| crystal | functional | remark | log10 of an upper bound on the high-pressure rate constant in s⁻¹ (200 °C) | log10 of an upper bound on the high-pressure rate constant in s⁻¹ (300 °C) | log10 of an upper bound on the high-pressure rate constant in s⁻¹ (400 °C) |
|---|---|---|---|---|---|
| the gas-phase reaction ScBr → Sc + Br | a collision-limit estimate on PBE0-D3(BJ) | not checked against measurements; a ground state's spin is unsure | -27.2 | -19.8 | -14.6 |
| gas-phase reaction La(tBu)3 → La(tBu)2 + tBu | a collision-limit estimate on ωB97M(2)//PBE0-D3(BJ) | not checked against measurements | -5.4 | -0.9 | 2.2 |
| gas-phase reaction SiCl3(OH) → SiCl3 + OH | a collision-limit estimate on PBE0-D3(BJ) | not checked against measurements | -38.9 | -29.0 | -22.1 |
| gas-phase reaction Ga(NMe2)3 → Ga(NMe2)2 + NMe2 | a collision-limit estimate on r2SCAN-D4//PBE0-D3(BJ) | not checked against measurements | -9.9 | -4.6 | -0.9 |
| gas-phase reaction Ga(MeCp)3 → Ga(MeCp)2 + MeCp | a collision-limit estimate on ωB97M-V//PBE0-D3(BJ) | not checked against measurements | -5.3 | -0.6 | 2.6 |
| gas-phase reaction [Cd(NEt2)2]2 → 2 Cd(NEt2)2 | a collision-limit estimate on ωB97M(2)//PBE0-D3(BJ) | not checked against measurements | 5.7 | 8.4 | 10.3 |
| gas-phase reaction IrCp(CO)(NH3) → IrCp(CO) + NH3 | a collision-limit estimate on CCSD(T)//PBE0-D3(BJ) | not checked against measurements; a ground state's spin is unsure | 1.1 | 4.1 | 6.1 |
| the gas-phase reaction Sc(SMe)3 → Sc(SMe)2 + SMe | a collision-limit estimate on ωB97M-V//PBE0-D3(BJ) | not checked against measurements | -21.4 | -14.4 | -9.5 |